Computed values

Formula  Space group  Functional  Remark  E_f [eV atom⁻¹]
LaBr2I  Cmcm  DFT (LDA)  doubtful: it relaxed to a cell whose proportions differ from the given one's by over 8%  -2.27
SrLa2TiO6  C2/m  vdW-DF2  doubtful: it includes the strain energy of another functional's geometry  -3.56